- Sc3Al2N5 in R-3m, No. 166, biaxial ε∥ = +2%, (0001) plane: r²SCAN (remark: without LO-TO splitting) highest Γ-point phonon frequency 728 cm⁻¹
- MgZn3S4 in Amm2, No. 38: PBEsol (remark: without LO-TO splitting) highest Γ-point phonon frequency 386 cm⁻¹